First-principles data

We ran PBEsol on rescaled r2SCAN geometries on the In-Rh complex formed by replacing two Cu atoms with one In and one Rh in Cu (space group #225) (cell with 108 lattice sites, actual separation 3.55 Å, nominal site separation 3.57 Å, 4 mutual host neighbours) (remark: the same calculation in r2SCAN missed its lab check on indium's pairs in Cu and Ag) and found that its binding energy (positive if they attract) is 0.043 eV.